First-principles data

MoN4Na2Si (space group No. 82), +3% (001) biaxial strain / HSE06 hybrid DFT / calculated smallest direct gap: 3.636 eV / energy relative to the unstrained cell: 8.500 meV/atom / mean in-plane stress, positive in tension: 3.277 GPa
UIr3B2 (space group P6/mmm), +1.5% uniaxial strain along [0001], other dimensions held / GGA-PBEsol / density of states within about 0.2 eV of the Fermi level: 1.165 states/eV per atom / spin polarisation near the Fermi level: 76.10 % / largest spin moment on one atom: 1.801 μB / energy relative to the unstrained cell: 3.321 meV/atom / uniaxial stress, positive in tension: 5.453 GPa
HfTiRh6In4 (space group Amm2) / EV93 / density of states within about 0.4 eV of the Fermi level: 0.491 states/eV per atom
TlCaF3 (space group Pm-3m) / WC / calculated smallest direct gap: 4.383 eV